Calculated properties

Crystal & Theory & Remark & Segregation energy referenced to the solute's lowest-energy site in bulk Ru (negative values favor segregation) [eV] \\
\hline
Co transport along the (10-13)/[1-210] symmetric tilt grain boundary in hexagonal close-packed Ru & DFT-r2SCAN & this method missed its lab check & -0.36 \\